Computed values

When Te on As's site at the As core of the Frank partial of vacancy type in GaAs (space group F-43m) (Burgers vector 1/3⟨111⟩, line along ⟨110⟩, fault plane (111), lowest core structure found, one defect per 16.0 Å of line) is calculated with DFT (r2SCAN), the nearest-neighbor distance of Te at the dislocation core, charge state +1 is 2.62 angstrom, the Löwdin Q(Te), core site, charge state +1 is 0.19 e, the separation between the most favourable binding site and the centre of the dislocation core in charge state +1 is 1.0 angstrom and the Voronoi excess volume, before segregation, of its most favourable core site at charge +1 is 13.4 %.